DFT results

| compound | symmetry | theory | cell volume per atom [Å^3/atom] |
|---|---|---|---|
| BaMn2Si2 | I4/mmm | PBEsol | 19.3 |